formula & case & functional & remark & result \\
\hline
α-cristobalite SiO2(101) with 4.9 single silanols per nm² & etch step (*NH)SiF(CH3)2 + H2O(g) → *NH2 + SiF(CH3)2(OH)(g) (H2O breaking the last Si-N back bond), 1.63 nm² cell & transition-state theory on r2SCAN+rVV10 & this method missed its lab check on barriers & log10 of the reaction rate per free site in s⁻¹ from the gas phase at 1 Torr and 25 °C -7.3; log10 of the reaction rate per free site in s⁻¹ from the gas phase at 1 Torr and 250 °C -3.2; log10 of the reaction rate per free site in s⁻¹ from the gas phase at 1 Torr and 600 °C -0.9; log10 of the rate constant in s⁻¹ for reaction from the adsorbed state at 25 °C -5.2; log10 of the rate constant in s⁻¹ for reaction from the adsorbed state at 250 °C 2.5; log10 of the rate constant in s⁻¹ for reaction from the adsorbed state at 600 °C 6.6 \\
slab of Ge(110) whose top-layer atoms are each capped with one H & etch step (*Ge)(*GeH)2GeF + H2O(g) → (*GeH)2GeF(OH) + *GeH (H2O breaking the Ge-Ge back bond), 1.36 nm² cell & transition-state theory on rev-vdW-DF2//r2SCAN+rVV10 & r2SCAN+rVV10 missed its lab check on barriers & log10 of the reaction rate per free site in s⁻¹ from the gas phase at 1 Torr and 25 °C -13.7; log10 of the reaction rate per free site in s⁻¹ from the gas phase at 1 Torr and 250 °C -6.8; log10 of the reaction rate per free site in s⁻¹ from the gas phase at 1 Torr and 600 °C -3.0; log10 of the rate constant in s⁻¹ for reaction from the adsorbed state at 25 °C -8.6; log10 of the rate constant in s⁻¹ for reaction from the adsorbed state at 250 °C -0.2 \\